Computed values

Sr2AlMoO6 (space group I4/mmm) by r2SCAN+U → magnetic moment 0.00 μB/atom
C14H14ClNO2S (space group No. 2) by r2SCAN+rVV10 → nearest neighbours (H–N) 1.02 Å, nearest neighbours (C–H) 1.08 Å, nearest neighbours (C–C) 1.39 Å, nearest neighbours (O–S) 1.43 Å, nearest neighbours (C–Cl) 1.73 Å
Cu3Te2Se (space group No. 44) by DFT (r2SCAN) → daylight through a 10 nm film 85 %, width of hyperbolic range 0.02 eV, mean interband ε2 from 800 to 2500 nm 16
ZnMgLa2Te5 (space group No. 36) by r2SCAN+rVV10 → electron density of states mass 1.6 m_e, effective density of conduction states at 300 K 5.1e+19 per cm³, distance to the next conduction band 0.00 eV, hole mass 0.72 m_e, hole density of states mass 0.80 m_e, effective density of valence states at 300 K 1.8e+19 per cm³